Task: estimate the r2SCAN+rVV10 result for Zn2GeSiAs4 (space group I-4).
Answer: bulk modulus B 76 GPa

Q: What does DFT-r2SCAN give for CuPt-type PtAg?
A: The ρ_calc is 15.70 g/cc, the E_hull (compound itself excluded from the hull) is -26 meV per atom, the energy of cohesion is 4.36 eV per atom and the D(EF) is 0.39 per eV per atom.

Q: What does DFT-r2SCAN give for the neutral point defect V(Cu) in Cu2In2SeS3 (space group C2) (Cu-rich)?
A: The formation energy is 0.54 eV.

Task: estimate the r2SCAN+rVV10 result for the Cs8Cu16PtV7Se32 (1-11) surface (space group P1).
Answer: surface formation energy 0.22 J m-2

Task: estimate the DFT-r2SCAN result for theta-CuGa2.
Answer: total magnetic moment per atom 0.00 Bohr magnetons per atom

Task: estimate the DFT-r2SCAN result for Zr8Nb7MoC16 (space group P-1).
Answer: total magnetic moment per atom 0.00 Bohr magnetons per atom

Q: What does r2SCAN+rVV10 give for Ga2GeS (space group I-42d)?
A: The hydrogenic donor binding energy is 5.6 meV, the aB* of a hydrogen-like donor is 85.9 Å and the ε_static (point-charge screening) is 15.0.

Task: estimate the r2SCAN+rVV10 result for MgGe2Se4 (space group R3m).
Answer: V/N 23.3 Å³ per atom

Task: estimate the the study of a defect (r2SCAN, against HSE06's band edges) result for the point defect F(i) in YBiO3 (space group R3c).
Answer: defect formation energy at mid-gap under the most favorable growth conditions 0.72 eV and midgap interstitial formation energy E_form relative to the elemental phase -2.78 eV

Task: estimate the DFT-r2SCAN result for TiCoPt (space group I4mm).
Answer: shear modulus 60 GPa and Young's modulus 163 GPa

Task: estimate the DFT-r2SCAN result for the HoGa2 (11-22) surface (space group P6/mmm).
Answer: surface formation energy 1.28 J m-2

Q: What does DFT-r2SCAN give for Tm2GeO5 (space group Pnma)?
A: The bulk modulus B is 165 GPa.

Task: estimate the the study of a defect (r2SCAN+rVV10, against HSE06's band edges) result for the point defect Al(i) in Bi4Te3Se3 (space group R3m).
Answer: defect formation energy at mid-gap under the most favorable growth conditions 0.44 eV and midgap interstitial formation energy E_form relative to the elemental phase -1.08 eV

Task: estimate the r2SCANh result for Sc3GaN2 (space group P63/mmc).
Answer: V/N 14.2 Å³ per atom

Q: What does DFT-r2SCAN give for Cu as a dilute alloying solute in B2 TiFe?
A: The enthalpy of solution of Cu substituting for Fe is 0.33 eV, the Fe-site substitutional solution enthalpy of Cu at solute saturation is 0.62 eV, the ΔV per Cu-for-Fe substitution is 2.9 Å3 and the Cu–vacancy binding energy for Cu on the Fe site is 0.02 eV.

Q: What does r2SCAN+rVV10 give for PbSnS2 (space group P21/m)?
A: The ρ_calc is 6.39 g/cc, the E_hull (compound itself excluded from the hull) is 15 meV per atom and the energy of cohesion is 3.76 eV per atom.
Experiment gives PbSnS2 (teallite, GeS type, Pnma) a density of 6.501 g/cm³ (298 K, X-ray diffraction).